First-principles data

formula	symmetry	system	method	remark	CBM effective mass [m₀]	measured
AsFCl2	Cm	at 2 GPa	HSE06+D3(BJ)	-	0.74	-
rhombohedral BaPbPCl	R3m	-	optB88-vdW	-	0.30	-
R-Nb2O5	-	+2.4% uniaxial strain along [001], other dimensions held	GLLB-SC	-	0.89	Nb2O5 (α): electron mass = 4 m_e (oxygen-deficient, n-type, Seebeck effect)
monoclinic lead tin zinc selenide PbSnZnSe3	P2_1/m	-	SOGGA	-	0.23	-
MgLaLuO4	Aem2	at 4 GPa	SCAN	-	1.17	-
triclinic C8H12P4	P-1	at 3 GPa	HSE06+D3(BJ)	doubtful	1.34	-
monoclinic cesium indium arsenide CsInAs	C2/m	-	r2SCAN meta-GGA	doubtful	0.28	-
monoclinic lithium thallium oxide LiTlO	C2/m	-	r2SCAN meta-GGA	doubtful	0.37	-
rhombohedral ordered RhPSe0.75S0.25	R3	-	DFT (PBEsol)	doubtful	1.05	-
Rb8SeSTe2	P2/m	-	HSE06 hybrid DFT	-	0.32	-
trigonal cesium cadmium iridium chloride CsCdIrCl6	P312	-	HSEsol	doubtful	3.13	-
rhombohedral strontium lutetium hafnium oxide SrLu2HfO6	R-3	+1% biaxial strain in the (0001) plane	HSE06 hybrid DFT	-	0.44	-
Pb4GeS5	I4	-	GLLB-SC	-	0.27	-
monoclinic CaGeAs2O8	C2/m	-	revTPSS	-	0.43	-
orthorhombic AsInO3	Pnma	-	r2SCAN meta-GGA	-	0.78	-
HfZrGe2O8	P-42m	-	DFT (PBEsol)	-	0.25	-